First-principles data

## dissociation of LaHCl₂⁻ into LaHCl and Cl⁻ in the gas phase
ωB97M-V//ωB97X-D3(BJ) results
remark: not checked against measurements
dissociation energy at 0 K: 2.98 eV

## gas-phase dissociation TiMeCl3⁻ → TiCl3 + CH3⁻
ωB97M-V//ωB97X-D3(BJ) results
remark: not checked against measurements
dissociation energy at 0 K: 4.52 eV

## gas-phase dissociation AlH2(NEtMe)⁺ → AlH(NEtMe) + H⁺
ωB97M-V//ωB97X-D3(BJ) results
remark: not checked against measurements
dissociation energy at 0 K: 9.21 eV

## gas-phase fragmentation of the GeH₃(SH)⁻ anion to GeH₃⁻ and neutral SH
ωB97M-V//ωB97X-D3(BJ) results
remark: not checked against measurements; the ion is at best metastable
dissociation energy at 0 K: 1.51 eV

## gas-phase dissociation (CH2SiH2)2⁺ → C2H7Si2⁺ (SMILES [CH]1[SiH2]C[SiH2]1) (rearranged) + H, parent molecule: 1,3-disilacyclobutane
ωB97M-V//ωB97X-D3(BJ) results
remark: not checked against measurements
dissociation energy at 0 K: 1.48 eV

## gas-phase dissociation InMe2(OtBu)⁺ → InMe(OtBu)⁺ + CH3
ωB97M-V//ωB97X-D3(BJ) results
remark: not checked against measurements
dissociation energy at 0 K: 0.92 eV

## the gas-phase dissociation BCl3(py)⁺ → BCl3 + pyridine⁺, py: pyridine
ωB97M-V//ωB97X-D3(BJ) results
remark: not checked against measurements
dissociation energy at 0 K: 0.82 eV

## gas-phase dissociation Fe(C4H6)(CO)⁺ → Fe(CO) + 1,3-C4H6⁺, ligand: butadiene
ωB97M-V//ωB97X-D3(BJ) results
remark: not checked against measurements; a ground state's spin is unsure
dissociation energy at 0 K: 4.70 eV

## the gas-phase dissociation W(NtBu)⁻ → W + NtBu⁻
ωB97M-V//ωB97X-D3(BJ) results
remark: not checked against measurements; a ground state's spin is unsure
dissociation energy at 0 K: 5.67 eV

## CF₃⁻ + CH₂OH dissociation channel of gas-phase CF₃CH₂OH⁻ (a loose complex of fragments), parent molecule: 2,2,2-trifluoroethanol
ωB97M-V//ωB97X-D3(BJ) results
remark: not checked against measurements; the ion is at best metastable
dissociation energy at 0 K: 1.96 eV

## gas-phase dissociation BMe2(NMe2)⁺ → BMe(NMe2)⁺ + CH3
ωB97M-V//ωB97X-D3(BJ) results
remark: not checked against measurements
dissociation energy at 0 K: 1.56 eV

## gas-phase dissociation SeHEt⁻ (in loosely held pieces) → SeEt + H⁻
ωB97M-V//ωB97X-D3(BJ) results
remark: not checked against measurements; the ion is at best metastable
dissociation energy at 0 K: 2.05 eV